First-principles data

[MACE-MPA-0 (machine-learned potential)] B3P2Sb (Imm2): ΔH_f = -0.03 eV per atom
[PW91] orthorhombic PbZnSTe (Pmmn, no. 59) (remark: doubtful: it includes the strain energy of another functional's geometry): ΔH_f = -0.35 eV per atom
[SevenNet-l3i5 (machine-learned potential)] cubic Laves phase MgZn2: ΔH_f = -0.12 eV per atom [observed: MgZn2 (MgZn2 type (C14), P63/mmc): formation enthalpy -32.7 kJ/mol (298 K)]
[DFT-r2SCAN] monoclinic Al2AsSb (Cm, no. 8), Cm chemical order, 44% hetero-pairs (remark: doubtful: it includes the strain energy of another functional's geometry): ΔH_f = -0.41 eV per atom
[DFT-PBEsol] cubic CaTi2SnO6 (Fm-3m, no. 225): ΔH_f = -2.74 eV per atom
[DFT-PBEsol] trigonal GeSnC (P3m1, no. 156): ΔH_f = 1.49 eV per atom
[DFT-PBE] Sn2Se3S, nanosheet: ΔH_f = -0.35 eV per atom
[DFT-PBE] orthorhombic PrNiSn3 (Cmcm, no. 63): ΔH_f = -0.39 eV per atom
[DFT-PBEsol] tetragonal LaYAu2Bi4 (P4mm, no. 99): ΔH_f = -0.63 eV per atom
[DFT-r2SCAN] orthorhombic Na2MnCl4 (Pbam, no. 55), FM (remark: doubtful: it includes the strain energy of another functional's geometry): ΔH_f = -1.89 eV per atom
[DFT-PBEsol] RuPdNi2Ge4 (Pm): ΔH_f = -0.37 eV per atom
[PBE+U] orthorhombic GdRu2BGe (Cmcm, no. 63): ΔH_f = -0.47 eV per atom
[DFT-r2SCAN] Na2BaNBr (P4/mmm): ΔH_f = -0.82 eV per atom
[PET-OMAD-S (machine-learned potential)] rhombohedral Zr5SiN8 (R-3m, no. 166): ΔH_f = -1.42 eV per atom
[DFT-PBEsol] rhombohedral ZrTiN2 (R-3m, no. 166): ΔH_f = -1.98 eV per atom
[DFT-r2SCAN] Zr2S3Se, nanosheet (remark: doubtful: it includes the strain energy of another functional's geometry): ΔH_f = -1.73 eV per atom